DFT results

- NiGaCr₄S₈ (nickel gallium chromium sulfide) (#216): r2SCAN shifted to the HSE06 gap long-wavelength refractive index 3.14, optical permittivity ε_opt 9.86, index of refraction n for 589 nm light 4.11, direct optical absorption onset E_onset at 1 μm⁻¹ 1.58 eV, calculated absorption onset energy minus bandgap 0.16 eV, direct optical absorption onset E_onset at 10 μm⁻¹ 1.96 eV
- C₁₀H₁₆O₅ (#1): r2SCAN+rVV10 shifted to the HSE06 gap long-wavelength refractive index 1.57, optical permittivity ε_opt 2.46, index of refraction n for 589 nm light 1.58, optical anisotropy Δn in the long-wavelength limit 0.038, refractive-index anisotropy at 589 nm 0.039, ν_d 77
- MgTaNbO6 (P21212): r2SCAN shifted to the HSE06 gap long-wavelength refractive index 2.09, optical permittivity ε_opt 4.37, index of refraction n for 589 nm light 2.14, optical anisotropy Δn in the long-wavelength limit 0.083, refractive-index anisotropy at 589 nm 0.090, ν_d 33
- Rb₃CeAc₂Te₆ (rubidium cerium actinium telluride) (#12): r2SCAN+rVV10 shifted to the HSE06 gap long-wavelength refractive index 2.17, optical permittivity ε_opt 4.70, index of refraction n for 589 nm light 2.27, optical anisotropy Δn in the long-wavelength limit 0.096, refractive-index anisotropy at 589 nm 0.121, direct optical absorption onset E_onset at 1 μm⁻¹ 3.73 eV
- RbBaCrH₆ (rubidium barium chromium hydride) (#216): r2SCAN shifted to the HSE06 gap long-wavelength refractive index 1.78, optical permittivity ε_opt 3.16, index of refraction n for 589 nm light 1.82, ν_d 29, direct optical absorption onset E_onset at 1 μm⁻¹ 4.99 eV, calculated absorption onset energy minus bandgap 0.24 eV
- AgCdBr₄ (silver cadmium bromide) (#10): r2SCAN+rVV10 shifted to the HSE06 gap long-wavelength refractive index 2.71, optical permittivity ε_opt 7.37, index of refraction n for 589 nm light 1.83, optical anisotropy Δn in the long-wavelength limit 1.027, refractive-index anisotropy at 589 nm 0.538, direct optical absorption onset E_onset at 1 μm⁻¹ 1.08 eV
- SrEuMgWO₆ (#216): r2SCAN shifted to the HSE06 gap long-wavelength refractive index 2.34, optical permittivity ε_opt 5.47, index of refraction n for 589 nm light 2.50, direct optical absorption onset E_onset at 1 μm⁻¹ 1.69 eV, calculated absorption onset energy minus bandgap 0.05 eV, direct optical absorption onset E_onset at 10 μm⁻¹ 1.78 eV
- C₁₀H₁₀Cl₂ (#4): r2SCAN+rVV10 shifted to the HSE06 gap long-wavelength refractive index 1.78, optical permittivity ε_opt 3.17, index of refraction n for 589 nm light 1.82, optical anisotropy Δn in the long-wavelength limit 0.075, refractive-index anisotropy at 589 nm 0.093, ν_d 28
- C₃H₇MnNO₇ (#19): r2SCAN+U+rVV10 shifted to the HSE06 gap long-wavelength refractive index 1.54, optical permittivity ε_opt 2.38, index of refraction n for 589 nm light 1.56, optical anisotropy Δn in the long-wavelength limit 0.048, refractive-index anisotropy at 589 nm 0.050, ν_d 51
- thortveitite-type Cd2As2O7 (C2/m): r2SCAN shifted to the HSE06 gap long-wavelength refractive index 1.80, optical permittivity ε_opt 3.23, index of refraction n for 589 nm light 1.83, optical anisotropy Δn in the long-wavelength limit 0.031, refractive-index anisotropy at 589 nm 0.032, ν_d 38
- SrScPuO₆ (strontium scandium plutonium oxide) (#163): r2SCAN shifted to the HSE06 gap long-wavelength refractive index 2.10, optical permittivity ε_opt 4.40, index of refraction n for 589 nm light 2.19, optical anisotropy Δn in the long-wavelength limit 0.181, refractive-index anisotropy at 589 nm 0.211, ν_d 14
- NH₄PO₂F₂ (#62): r2SCAN+rVV10 shifted to the HSE06 gap long-wavelength refractive index 1.46, optical permittivity ε_opt 2.14, index of refraction n for 589 nm light 1.47, optical anisotropy Δn in the long-wavelength limit 0.051, refractive-index anisotropy at 589 nm 0.053, ν_d 92
- CaTe (P63/mmc): r2SCAN shifted to the HSE06 gap + spin-orbit coupling long-wavelength refractive index 2.40, optical permittivity ε_opt 5.77, index of refraction n for 589 nm light 2.58, optical anisotropy Δn in the long-wavelength limit 0.026, refractive-index anisotropy at 589 nm 0.023, direct optical absorption onset E_onset at 1 μm⁻¹ 2.82 eV
- Sr₂ZnIrO₆ (strontium zinc iridium oxide) (#2): r2SCAN shifted to the HSE06 gap long-wavelength refractive index 2.49, optical permittivity ε_opt 6.22, index of refraction n for 589 nm light 3.03, optical anisotropy Δn in the long-wavelength limit 0.061, refractive-index anisotropy at 589 nm 0.235, direct optical absorption onset E_onset at 1 μm⁻¹ 2.12 eV
- Rb₃TlS₃ (rubidium thallium sulfide) (#12): r2SCAN+rVV10 shifted to the HSE06 gap long-wavelength refractive index 2.00, optical permittivity ε_opt 3.98, index of refraction n for 589 nm light 2.12, optical anisotropy Δn in the long-wavelength limit 0.128, refractive-index anisotropy at 589 nm 0.167, ν_d 9.1
- Ba2BiAlO6 (Fm-3m): r2SCAN shifted to the HSE06 gap long-wavelength refractive index 2.21, optical permittivity ε_opt 4.88, index of refraction n for 589 nm light 2.29, direct optical absorption onset E_onset at 1 μm⁻¹ 1.60 eV, calculated absorption onset energy minus bandgap 0.41 eV, direct optical absorption onset E_onset at 10 μm⁻¹ 2.96 eV